compound & symmetry & system & method & remark & result \\
\hline
amorphous Al$_2$O$_3$ film surface with an areal OH density of 7.2/nm² & - & reaction HfCl4 → HfCl3* + Cl*, in-plane cell area 1.11 nm² & r2SCAN+rVV10 & this method missed its lab check on barriers; includes a surface proton's move; one patch of a glass that a learned potential made; other bonds change too; the slab has a lower form & activation barrier from the adsorbed state 0.19 eV \\
HF-adsorbed Si(100) (θ = 1.7 HF/nm², clean starting surface: p(2×2), buckled dimers) & - & reaction HF(g) → HF(surface, split or whole), 1.18 nm² slab cell & r2SCAN+rVV10 & this method missed its lab check on metals & mean reaction energy between zero coverage and this coverage -3.14 eV; mean reaction energy between 0.8 nm⁻² and this coverage -3.17 eV \\
amorphous phase of In-Ga-Zn-O with 1:1:2 cation stoichiometry & - & Zn atom (bonded to 4 O; 2.34 Å from the defect) at interstitial H (charge -1; as a hydroxyl; nearest metals Zn at 2.3 Å, In at 2.5 Å, In at 2.8 Å, Zn at 2.8 Å and Ga at 3.1 Å) & r²SCAN & not checked against measurements; a learned potential made the glass; it may ionize in a larger cell; metals trap two of the electrons, and in HSE06 such forms are almost never as stable as charge +1; includes a lasting rearrangement of the glass; without the cell's charged background, about 0.2 eV higher per unit of positive charge; with the core hole its sign may differ & initial-state Zn 1s binding energy relative to the average for zinc in the defect-free film -0.10 eV; Zn 1s binding energy shift in the initial-state approximation, relative to the same atom without the defect 0.24 eV \\
MoO$_2$I* on O-precovered Mo(110), 6.2 O nm⁻² & - & slab cell with a surface area of 1.12 nm² & rev-vdW-DF2 & this method missed its lab check on clean surfaces; the layer rearranges into a higher form than its reference, and a lower one may exist; a bond is so stretched that an adsorbate may be little more than its pieces; an adsorbed state may be short-lived & shift in adsorption energy vs. the clean surface (positive if weaker) 1.60 eV \\
t-HfO$_2$ (110) slab in vacuum (P42/nmc, 6 cation layers) & - & Miller indices referred to a 3.6 × 3.6 × 5.2 Å cell, 2 HCl adsorbed per 26 Å² surface cell on each side & r2SCAN+rVV10 & not checked against measurements; it may have no barrier to the lower form; only metastable & mean bond distance for surface chlorine with 1 nearest-neighbour cation 2.46 angstrom; average Bader charge q(Cl) at surface sites with 1 nearest-neighbour cation -0.66 e; mean surface M–(μ_4-O) bond distance 2.20 angstrom; mean net Bader charge of surface O coordinated to 4 metal atoms -1.33 e; avg. M–OH bond length (surface OH, bound to 2 cations) 2.11 angstrom; mean Bader charge q$_B$ of surface OH species shared by 2 metal centres -0.66 e \\
an extra Ru atom in hydrogenated amorphous carbon (a-C:H) with 36% H & - & charge +2, mean over cells' lowest sites & r²SCAN & this method missed its lab check; the glass is a bond-switching model & NN distance around Ru 2.02 angstrom \\
adsorbed SF$_4$ on clean TiN(100) & - & coverage 0.86 per nm², reacted: split into SF (on Ti) and 3 × F (on Ti), 3 S-F bonds opened & r2SCAN+rVV10 & this method missed its lab check & energy change on reactive adsorption of the gas-phase molecule (negative if exothermic) -8.20 eV \\
Sn-doped polar orthorhombic (Pca2_1) ZrO$_2$ with Sn on 6.25% of the cation sites and uncompensated vacancies on 1.56% of the O sites & - & at zero stress, single quasirandom Zr$_{30}$Sn$_2$O$_{63}$ supercell without domain walls, tensor axes: 1 long axis, 3 along P (P = 0 in fluorite) & r2SCAN+rVV10 & not checked against measurements & elastic stiffness constant C$_{44}$ 82 GPa; elastic stiffness constant C$_{55}$ 79 GPa; elastic stiffness constant C$_{66}$ 113 GPa \\
CaTiO$_3$ (perovskite, 8 f.u. cell, 1 Ta in place of Ti, 1 N in place of O) & - & lowest-energy config. found, stress = 0, SG P1, pseudocubic a ≤ b ≤ c & LDA & not checked against measurements & unit-cell edge length a 3.770 angstrom; b 3.783 angstrom; cell length c 3.802 angstrom; formula unit volume V$_{fu}$ 54.21 Å³; mean interoctahedral B–X–B bond angle 152.5 degrees; largest deviation of α, β or γ from 90° 1.3 degrees \\
YAG (Y3Al5O12) & Ia-3d & Ru on Y's site & HSE06 & - & photoluminescence linewidth at room temperature for recombination of a conduction-band electron with the defect in charge state +1 0.68 eV \\
monoclinic (P21/c) Hf0.5Zr0.5O2 with Si on 6.25% of the cation sites & - & clamped to the polar phase's (001) plane at +1% biaxial strain, in its own lowest orientation, one quasi-random Hf15Zr15Si2O64 cell & r2SCAN+rVV10 & not checked against measurements & mean static k value at fixed strain 18.0; low-frequency clamped dielectric constant normal to the film, long and twofold axes in-plane 20.4; ε$_∞$ (mean) 4.62; smallest eigenvalue of the static ε$_r$ tensor at zero strain change 15.4; middle principal static relative permittivity at fixed strain 18.0; maximum principal value of the clamped static dielectric tensor (constant strain) 20.5 \\
gaseous VEtCl3 & - & name: trichloro(ethyl)vanadium & binary-encounter-Bethe (BEB) theory on Hartree-Fock orbitals with an ωB97M-V threshold & not checked against measurements; Hartree-Fock's electronic state may differ from DFT's & total electron-impact ionization cross section at the peak 17.4 Å²; energy of the electron-impact ionisation cross-section maximum 74 eV \\
polar orthorhombic (Pca21) ZrO2 with Al on 6.25% of the cation sites and compensating vacancies on 1.56% of the O sites & - & (001) film at +1% biaxial strain, one quasi-random Zr30Al2O63 cell & r2SCAN+rVV10 & - & V per cation 34.08 Å³; average polar distortion amplitude per anion, measured from the fluorite positions 0.213 angstrom; average biaxial film stress σ$_f$ (compressive negative) 3.9 GPa \\
HF + SiH$_3$(GeH$_3$) → GeH$_2$F(SiH$_3$) + H$_2$ (in water) & - & 1 M undissociated species in pure water, implicit solvent only & ωB97M-V/SMD//B3LYP-D4 & checked against only a few measurements; the continuum hydrates HF too weakly & Δ$_r$G(25 °C) -25.3 kJ mol⁻¹; electronic reaction energy -21.6 kJ mol⁻¹ \\
H_i in a-In-Ga-Zn-O (In:Ga:Zn = 3:2:1) & - & sample #1 (174 atoms), Fermi level at the CBM, relative to ½H$_2$ & HISS & a learned potential made the glass; the activation energy is too high, to judge by measurements & formation energy of the most stable site plus percolation barrier for migration, charge +1 0.56 eV \\
a free-standing (112) film of 8 cation layers cut from tetragonal (P42/nmc) Hf0.5Zr0.5O2 & - & indexed on a 3.6 × 3.6 × 5.2 Å cell, Hf and Zr in alternate planes, with 1 × (O replaced by NH) on each face per 37 Å² cell & r2SCAN+rVV10 & not checked against measurements; it may have no barrier to the lower form; sensitive to the arrangement of H; only metastable & average bond length of 3-fold coordinated O at the surface with the lower vacuum level 2.16 angstrom; mean net Bader charge of O with 3 nearest-neighbor cations at the face with the lower E$_{vac}$ -1.33 e; average bond length of 2-fold cation-coordinated OH at the termination with the lower vacuum level 2.30 angstrom; average Bader charge q(OH) at sites with 2 nearest-neighbour cations on the face of lower vacuum level -0.74 e \\
gas-phase dissociative attachment (e + SiOCl(OH) → OH + SiOCl⁻) & - & - & CCSD(T)//ωB97X-D3(BJ) & not checked against measurements & thermodynamic threshold energy at 0 K 2.11 eV \\
gaseous SnMe3(CH2SiMe3) & - & name: trimethyl(trimethylsilylmethyl)tin & binary-encounter-Bethe (BEB) theory on Hartree-Fock orbitals with an ωB97M-V threshold & not checked against measurements & total electron-impact ionization cross section at 70 eV 27.4 Å²; total electron-impact ionization cross section at 100 eV 26.2 Å²; total electron-impact ionization cross section at 200 eV 20.3 Å²; total electron-impact ionization cross section at 500 eV 11.6 Å²; total electron-impact ionization cross section at 1000 eV 6.98 Å² \\
amorphous SiO2 & - & one triplet O2 molecule, at one cell's lowest site, centred 3.11 Å from the nearest atom of the undisturbed glass, closest contact O to O 3.08 Å & PBE0-D3(BJ) on r2SCAN+rVV10 geometries & not checked against measurements; a learned potential made the glass; the search can miss sites where the gas takes an electron or reacts & E$_{sol}$ (vs. free gas, < 0 if bound) -0.22 eV \\
amorphous Si$_3$N$_4$ (4.3 NH$_2$ and 4.3 NH per nm²) with MoO$_2$Br$_2$ chemisorbed at a surface N-H site as N-MoO$_2$Br* after loss of HBr & - & reaction MoO2Br* + H2 → MoHO2* + HBr, in-plane cell area 1.16 nm² & r2SCAN+rVV10 & not checked against measurements; its edge-sharing tetrahedra may be unusually reactive; one patch of a glass that a learned potential made; the adsorbed by-product has given its proton to another atom; the precursor's own reaction is doubtful; the slab has a lower form & reaction energy from the separated reactants to the adsorbed products 0.55 eV; desorption energy of the gaseous by-product 0.90 eV \\
amorphous In-Ga-O with In:Ga = 1:5 & - & Ga atom (bonded to 5 O; 3.72 Å from the defect) at an O vacancy holding one H (charge -1; as H on metal; the missing O was bonded to 3 Ga; nearest metals Ga at 2.1 Å, Ga at 2.2 Å, Ga at 2.3 Å, Ga at 3.1 Å and Ga at 3.7 Å) & r²SCAN & such values missed their lab check; a learned potential made the glass; metals trap two of the electrons, and in HSE06 such forms are almost never as stable as charge +1; includes a lasting rearrangement of the glass & ⁷¹Ga QCC (C_Q) -18.4 MHz; EFG asymmetry parameter η 0.18 \\
gold & No. 225 & pure shear stress on the (110) plane in the [001] direction & PBEsol & the same calculation in r2SCAN missed its lab check; in r2SCAN an instability sets in before the peak & theoretical strength in shear τ$_{th}$ (first local maximum of the Cauchy stress) 3.42 GPa \\
rutile TiO2 & P42/mnm & Fe on Ti's site, charge +1, spin 3/2, about C2v symmetry, nucleus: Fe with 6 O at 1.77 to 2.04 Å, part of the defect and with the most spin & DD-PBE0 on HSE06 geometries & transition-metal guests' couplings missed their lab check; this charge is never the stable one; the ground state is unsure; the orbital term is left out, and may be large & ⁵⁷Fe Fermi contact coupling -14.4 MHz; ⁵⁷Fe dipolar hyperfine parameter A$_{dip}$ (A∥ = A$_{iso}$ + 2A_dip) -0.85 MHz \\
Co(CH$_2$CHCH)(CO)$_3$* dissociation into Co(CO)$_3$* and CH$_2$CHCH* on the Al/Co-terminated CoAl(110) surface & - & - & harmonic transition-state theory on RPBE//rev-vdW-DF2 & the program warned about an electronic state & log10 k$_{fwd}$ (s⁻¹) at 200 °C 12.1; log10 k$_{fwd}$ (s⁻¹) at 300 °C 12.2; log10 k$_{fwd}$ (s⁻¹) at 400 °C 12.2; lg(k$_{rev}$/s⁻¹) at 300 °C, site-normalised, unit coverages 12.0 \\
Ru$_2$Al$_3$ & No. 139 & substitutional Cu impurity at the Ru site (CuRu) & r²SCAN & not checked against measurements & defect formation energy relative to the lowest-energy Cu site at the Ru-rich limit where a native defect becomes spontaneous 1.44 eV; defect formation energy relative to the lowest-energy Cu site at the Al-rich limit where a native defect becomes spontaneous 0.00 eV; formation energy relative to the most stable Cu site, at the midpoint of the chemical potential range 0.00 eV \\
gaseous Si(vinyl)F⁻ & - & doublet, anion of: fluoro(vinyl)silicon & ωB97X-D3(BJ) & - & Hirshfeld charge of the silicon atom -0.25 e; vinyl ligand charge (Hirshfeld) -0.46 e; Hirshfeld charge of the fluorine atom -0.29 e; Hirshfeld N$_α$ − N$_β$ for the Si atom 0.63; sum of Hirshfeld atomic spin populations over the vinyl ligand 0.33; Hirshfeld N$_α$ − N$_β$ for the F atom 0.04 \\
amorphous phase of In-Ga-Zn-O with 1:3:6 cation stoichiometry & - & O atom (bonded to 2 Ga and 1 Zn at 1.84 to 2.02 Å), quenched sample no. 3, free of defects & HSE06 on r2SCAN geometries & such values missed their lab check; a learned potential made the glass & ¹⁷O C_Q 5.62 MHz \\
gas-phase reaction TiCl3(NHEt) → TiCl3(NH2) + C2H4 & - & - & ωB97M(2)//PBE0-D3(BJ) & not checked against measurements & heat of reaction at 298 K (ΔH, negative if exothermic) 88.8 kJ mol⁻¹ \\
gaseous Si(nPr)F2⁺ & - & singlet, cation of: difluoro(propyl)silicon & ωB97X-D3(BJ) & - & ZPE 2.750 eV \\
InGaZnO$_4$ (amorphous) & - & O atom (neighbours Ga at 1.85 Å (which has 3 O), Zn at 2.01 Å (4 O), Zn at 2.04 Å (4 O), Zn at 2.12 Å (5 O); 3.21 Å from the defect) at an O vacancy (charge +1; the missing O was bonded to 2 In, 1 Ga and 1 Zn; nearest metals Ga at 1.7 Å, In at 2.4 Å, Zn at 2.6 Å, In at 2.8 Å and Zn at 3.2 Å) & r²SCAN & not checked against measurements; a learned potential made the glass; this form is never the stable one in HSE06 & Fermi contact coupling A$_{iso}$ of ¹⁷O -46.2 MHz; smallest-magnitude principal value of the ¹⁷O hyperfine tensor -37.1 MHz; ¹⁷O hyperfine tensor eigenvalue of second-largest magnitude -37.3 MHz; largest-magnitude principal value of the ¹⁷O hyperfine tensor -64.0 MHz \\
cubic aluminum antimonide & - & substitutional Be impurity at the Al site (BeAl), q = -1, defect density 1×10²⁰ cm⁻³, RTA at 300 K, without phonon-carrier scattering & PBEsol (partly with r2SCAN force constants) + T-matrix and Boltzmann transport & the same calculation in r2SCAN missed its lab check on dopants that give free carriers; the defect's scattering is probably a little low & frequency up to which the spectral thermal conductivity integrates to 50% of κ$_{lat}$ 1.2 THz; phonon mean free path (MFP) at which cumulative κ reaches 50% of the total 570 nm \\
Al(N(CH3)2)Cp adsorbed on Al-terminated RuAl(100) & - & - & rev-vdW-DF2 & - & length of the longest C-C bond within the adsorbed species 1.46 angstrom \\